- tetragonal BaCu2As2 [No. 139], Sb substituting for As, 1 in 10: r2SCAN substitution energy 0.34 eV
- rocksalt ZrN, neutral vacancy on the Zr sublattice, 32-atom cell, Zr-rich: PBE defect formation energy 3.00 eV
- orthorhombic W2MoSi6 [No. 71], Ge substituting for Si (next to 2 Mo, 5 Si and 3 W), 16.7% Ge: PBE lattice constant a 3.246 Å, lattice constant b 7.936 Å, lattice constant c 9.741 Å, mean distance from the doped site to its 10 nearest neighbours 2.676 Å, change in volume per atom 2.130 %
- HfSi2GeO8 [P-1]: PBE hole mass (harmonic mean over directions) 1.651 m_e, energy of mixing from Hf3GeO8 and Si3GeO8 in the C2/m structure 75.79 meV/atom
- rhombohedral ordered In0.5Ga0.5AlO3 [No. 146], Si substituting for In, 1 in 4: PBEsol lattice constant a 4.985 Å, lattice constant c 13.51 Å, mean distance from the doped site to its 6 nearest neighbours 1.874 Å, change in volume per atom -1.316 %
- HfZr2TiSi3Ge [Pm]: r2SCAN mean distance from Ti to its 7 nearest neighbours 2.711 Å, mean distance from Zr to its 7 nearest neighbours 2.759 Å
- quartz (SiO2) [No. 152], (0001) surface, 7.4 Å film: SevenNet-0 (machine-learned potential) surface energy 2.21 J/m² [measured: SiO2 (quartz, P3121): mean surface energy 0.78 J/m² (powder)]
- AgInSe2 [P3m1]: LDA lowest optical phonon at the zone centre (negative if imaginary) 26.51 cm⁻¹
- ScAl2InO6 [R3]: SevenNet-l3i5 (machine-learned potential) energy of formation -2.73 eV per atom
- tetragonal SrNi2Ge2 [No. 139], (100) surface, 12.4 Å film: LDA (remark: doubtful: it includes the strain energy of another functional's geometry) surface energy 1.30 J/m²
- Ru [Fm-3m], (111) surface, 13.2 Å film: PBE work function 4.97 eV [measured: Ru (P63/mmc): work function 4.6 eV (metallic Ru on electrode surface)]
- rhombohedral ordered Hg0.5Zn0.5S0.5Se0.5 [No. 160]: HSE06@PBE calculated smallest direct gap 1.209 eV
- rhombohedral K4ZnP2 [No. 166], neutral vacancy on the P sublattice, under +1% of biaxial strain in the (0001) plane, 28-atom cell, from the pure elements: PET-OMat-S (machine-learned potential) defect formation energy 2.20 eV
- IrAl3 [P63/mmc], (11-20) surface, 8.6 Å film: PBE work function 4.53 eV
- cubic BaSnO3, Al substituting for Sn, 1 in 8: PBE lattice constant a 4.154 Å, mean distance from the doped site to its 6 nearest neighbours 2.009 Å, change in volume per atom -1.783 %
- shcherbinaite (V2O5), ultrathin sheet, 2 layers: HSEsol calculated band gap 3.41 eV [measured: bulk V2O5 (Pmmn): band gap 2.17 eV]
- Ge3C [P-6m2]: PET-OMat-S (machine-learned potential) volume 18.1 Å³ per atom
- orthorhombic TaNb2C3 [No. 71], (001) surface, 4.8 Å film: PBE work function 3.94 eV
- Mo2Fe [Fmmm], (001) surface, 19.3 Å film: PBE (remark: doubtful) density of states within about 0.2 eV of the Fermi level 0.857 states/eV per atom, largest spin moment on one atom 2.247 μB
- cubic ordered In0.75Ga0.25Sb [No. 215]: PBEsol (remark: doubtful) shear modulus (Hill average) 19.07 GPa, Young's modulus (Hill average) 50.09 GPa, elastic constant C11 62.80 GPa, elastic constant C12 35.61 GPa, elastic constant C44 23.93 GPa, highest zone-centre vibration of the computed cell 189.1 cm⁻¹
- Ni2TlS2 [I4/mmm]: PBEsol density of states within about 0.2 eV of the Fermi level 0.881 states/eV per atom
- trigonal ordered Si0.5Ge0.25Sn0.25 [No. 156], (11-20) surface, 8.1 Å film, hydrogen-capped: LDA ionization potential 4.70 eV
- GaAl2Sb3 [P3m1], neutral Sb vacancy (next to 3 Al and 1 Ga), 24-atom cell, from the pure elements: PBE defect formation energy 3.09 eV
- hexagonal Gd2O3 [No. 164], (0001) surface, 11.7 Å film: SevenNet-0+D3(BJ) (machine-learned potential) surface energy 1.14 J/m²